Calculated properties

## MgAgAl (Cmcm)
DFT (PBEsol) results
resistivity at 300 K: 11.5 μΩ cm

## Ti3AlCN (P-3m1)
r2SCAN meta-GGA results
resistivity from phonons at 300 K (in the basal plane): 36.70 μΩ cm
resistivity from phonons at 300 K (along c): 157.5 μΩ cm
electron-phonon coupling constant λ: 0.365
electrons' mean free path at 300 K: 5.793 nm
experiment: Ti3AlCN (MAX phase, P63/mmc): resistivity = 40 μΩ cm (300 K, residual resistivity ratio 1.5)

## ZnAlBO₄ (#82), -0.8% biaxial strain in the (001) plane
r2SCAN+D4 results
static dielectric constant: 6.6

## ZrSn₃O₈ (#121)
MS-PBEl results
volume: 11.7 Å³ per atom

## PbB₂O₃F₂ (#157)
r2SCAN+rVV10 results
lattice constant a: 4.512 Å
lattice constant c: 4.645 Å
density: 6.383 g/cm³
mean distance to the nearest neighbour: 1.577 Å
mean distance from O to its 2 nearest neighbours: 1.456 Å

## ordered PbS₀.₁₂₅Se₀.₃₇₅Te₀.₅ (#166)
GAM results
mean electron effective mass: 0.16 electron masses

## Co2CuAl (I4/mmm)
r2SCAN meta-GGA results
density: 7.353 g/cm³
mean distance to the nearest neighbour: 2.543 Å
lattice constant a: 3.641 Å
lattice constant c: 7.101 Å
mean distance from the Co site to its 12 nearest neighbours: 2.553 Å

## CuAl2-type AgIn₂, -3% biaxial strain in the (001) plane
r2SCAN meta-GGA results
lowest optical phonon at the zone centre (negative if imaginary): 45.79 cm⁻¹

## HfTiMoCu (#99)
PET-OMat-S (machine-learned potential) results
shear modulus (Hill average): 39.16 GPa
Young's modulus (Hill average): 107.1 GPa
elastic constant C11: 202.8 GPa
elastic constant C12: 118.4 GPa
elastic constant C13: 96.99 GPa
elastic constant C33: 186.9 GPa

## CaMnBr₆ (#5)
r2SCAN+rVV10 results
net magnetic moment: 0.38 μB per atom

## Ta₂VCrCo₂ (#12)
PBEsol+SOC results
density of states within about 0.2 eV of the Fermi level: 1.409 states/eV per atom

## AgTlGeBr₆ (#149)
SevenNet-l3i5 (machine-learned potential) results
formation energy: -0.63 eV per atom